rev-vdW-DF2//r²SCAN+rVV10 predicts that the reaction O-SiH(NMe2)2* + H → O-SiH(NMe2)(NMeCH2)* + H2 (hydrogen abstraction by a radical; following O-H* + SiH(NMe2)3 → O-SiH(NMe2)2* + HNMe2; the grafted Si is bonded to one O of the surface) on hydroxylated (101) surface of α-cristobalite SiO2, 4.9 OH nm⁻², all single silanols (1.63 nm² supercell) (remark: not checked against measurements) has an adsorption energy prior to reaction, negative for binding of -0.07 eV, a net reaction energy including product desorption, from separated reactants to separated products of -0.50 eV, a ΔE_rxn from the separated reactants to the separated products, at the most favourable site found of -0.73 eV, a pre-desorption reaction energy, from separated reactants to adsorbed products of -0.54 eV and a desorption energy of the gas-phase product of 0.04 eV.
DFT-LDA gives AlN (wurtzite), Hf content 6.25% of cation sites, compensating cation vacancies 2.08% of cation sites ((0001) thin film under -3% biaxial strain, one quasirandom Al44Hf3N48 supercell, monodomain state) (remark: not checked against measurements) a piezoelectric stress coefficient e33 of 1.22 C/m², a piezoelectric stress coefficient e31 of -0.77 C/m², a piezoelectric stress coefficient e15 of -0.61 C/m² and an e31,eff of a substrate-clamped thin film of -1.13 C/m².
r²SCAN gives a +2 charged peroxide defect (self-trapped holes) in amorphous InGaZnO4 with a low density of 5.24 g cm⁻³ (within a few Å of an O site at the valence band maximum, originally coordinated to three In atoms at 2.06, 2.08 and 2.09 Å, Fermi level at the CBM, referenced to the defect-free film) (remark: a learned potential made the glass; not checked against measurements, and a related check on crystals missed; one site in one model; includes a lasting rearrangement of the glass; the holes would rather be in the valence band) an energy required to form the defect in charge state +2 of 2.73 eV.
PBE0-D3(BJ)//ωB97X-D3(BJ) predicts that the gas-phase dissociative ionization e⁻ + tBuCOOH → tBu⁺ + HOCO + 2 e⁻ (parent molecule: pivalic acid) has a thermodynamic threshold (T = 0 K) of 10.38 eV.
LAK on r²SCAN geometries predicts that an O atom (bonded to 1 In, 1 Ga and 1 Zn; 3.26 Å from the defect) at an O vacancy holding one H (charge +1; as H on metal; the missing O was bonded to 2 In, 1 Ga and 1 Zn; nearest metals Zn at 1.9 Å, In at 2.2 Å, Ga at 2.4 Å, In at 2.6 Å and Zn at 3.1 Å) in a-InGaZnO (In:Ga:Zn = 2:1:2) (remark: such values missed their lab check; a learned potential made the glass) has a ¹⁷O NMR quadrupolar coupling parameter C_Q of 3.09 MHz.
ωB97M-V//ωB97X-D3(BJ) gives gaseous Hf(NMe2)(OH) (name: (dimethylamido)(hydroxo)hafnium) (remark: not checked against measurements) a vertical ionization energy of 6.49 eV, an IE_ad of 6.17 eV, an adiabatic electron affinity (EA_a) of 0.05 eV and an anion vertical electron detachment energy (VEDE) of 0.28 eV.
HSE gives an Al vacancy (VAl) in sapphire (alumina) (charge +1, spin 1, about C1 symmetry, nucleus: Al with 6 O at 1.84 to 2.01 Å, 1.87 Å from the atom with the most spin, mean of 2 alike) (remark: the state is in doubt) a ²⁷Al nuclear quadrupole coupling constant (NQCC) of -2.25 MHz, an EFG asymmetry (V_xx − V_yy)/V_zz of 0.48, an atomic spin population (Voronoi partitioning) of -0.004 electrons, a s-orbital spin population in the atom's PAW sphere of -0.002 electrons and a PAW-sphere p spin population of the atom of -0.004 electrons.
HISS gives substitutional Te (TeSi) in diamond cubic silicon (spin-polarized, total moment 0 μB at charge state +2 and 1 μB at charge state +1) (remark: such values missed their lab check) an emission bandwidth at 0 K for electron capture by a center of charge +2 of 0.07 eV and a free-to-bound emission linewidth at 0 K (hole capture in charge state +1) of 0.08 eV.
HSE06 on r²SCAN+rVV10 geometries predicts that tetragonal (P42/nmc) ZrO2 with Ge on 6.25% of the cation sites, with the dopants filling adjacent cation planes in turn, normal to the polar phase's b axis (stress-free, Zr30Ge2O64 cell) (remark: not checked against measurements) has a highest occupied state relative to that of the ferroelectric Pca2_1 phase (anion alignment) of -0.16 eV and a CBM relative to the polar Pca21 phase's CBM, anion-aligned of 0.10 eV.
RPBE//rev-vdW-DF2 predicts that Rh2Si(101) in No. 62 (outer planes as cut: Rh/Rh/Rh/Si at depths of 0.0/0.2/0.4/0.7 Å, number 2 by rising energy of 2 such terminations, which differ deeper down, axes: 5.5 × 3.9 × 7.4 Å) (remark: not checked against measurements) has a work function of 4.53 eV.
r²SCAN+rVV10//rev-vdW-DF2 gives Al–N(CH3)2 bond scission in Al(N(CH3)2)(Me-amd)* yielding Al(Me-amd)* + N(CH3)2* on Al3Sc(111) with Al/Sc termination (Me-amd: N,N'-dimethylacetamidinate) (remark: the same calculation in rev-vdW-DF2 missed its lab check) an activation energy from the adsorbed reactant of 1.20 eV.
r²SCAN predicts that an In atom (bonded to 6 O at 2.11 to 2.29 Å) in amorphous In-Zn oxide (In:Zn = 1:3) (defect-free, quenched sample 4) (remark: such values missed their lab check, which had only other elements; a learned potential made the glass) has a ¹¹⁵In quadrupolar coupling constant C_Q of 141 MHz and an electric-field-gradient (EFG) asymmetry η of 0.72.